DFT results

CrB-type ZrPt; MACE-MPA-0 (machine-learned potential); heat of formation: -1.1 eV/atom [experiment: formation enthalpy -190 kJ/mol]
BaSrNi2Sn2 [P21/m], 2 + 2 superlattice; SevenNet-0 (machine-learned potential); heat of formation: -0.5 eV/atom
TaPdPtNi [P4/nmm, tetragonal], superlattice, 1/1 stacking; WC; heat of formation: -0.5 eV/atom
Pd2Pb2SeS [Pc], 2 + 2 superlattice; r²SCAN; heat of formation: -0.4 eV/atom
Co2Pt [Pnma, orthorhombic]; SOGGA (remark: doubtful: it includes the strain energy of another functional's geometry); heat of formation: -0.1 eV/atom
Mg2LiY [P4/mmm], 2 + 2 superlattice; r²SCAN; heat of formation: -0.1 eV/atom
Sr2Pt4SnGeSi2 [P21/m, monoclinic], superlattice, 2/2 stacking; PET-MAD-S 1.6 (machine-learned potential); heat of formation: -0.9 eV/atom
CrMoO4 [R3m, rhombohedral], superlattice, 1/1 stacking; MS0 (remark: doubtful: it includes the strain energy of another functional's geometry); heat of formation: -1.8 eV/atom
CsRbC2N2 [Pc, monoclinic], superlattice, 2/2 stacking; HSE06; heat of formation: -0.3 eV/atom
NbIr3 [Pm-3m, cubic]; r²SCAN; heat of formation: -0.7 eV/atom
Nb5V5Pd2 [Pmmm, orthorhombic], superlattice, 1/1 stacking; LDA (remark: doubtful: it includes the strain energy of another functional's geometry); heat of formation: 0.0 eV/atom
BaSrSe4Te2 [P-4, tetragonal], superlattice, 1/1 stacking; WC (remark: doubtful: it includes the strain energy of another functional's geometry); heat of formation: -1.0 eV/atom
CrFePt2 [Pmm2]; r²SCAN (remark: not the ground state); heat of formation: -0.3 eV/atom
TaAs [Pnma, orthorhombic]; HSE06; heat of formation: -0.7 eV/atom
BaSrCd2Bi2H2 [P4mm, tetragonal], superlattice, 1/1 stacking; rev-vdW-DF2 (remark: doubtful: it includes the strain energy of another functional's geometry); heat of formation: -0.5 eV/atom
HfScNb2 [Cmm2, orthorhombic]; r²SCAN; heat of formation: 0.1 eV/atom